Compound	Symmetry	Functional	Result
orthorhombic CoPt2Mo	#63	MACE-MPA-0 (machine-learned potential)	atomic volume 14 Å^3/atom
In4BPAs4	Imm2	DFT (r2SCAN)	E_f -0.1 eV per atom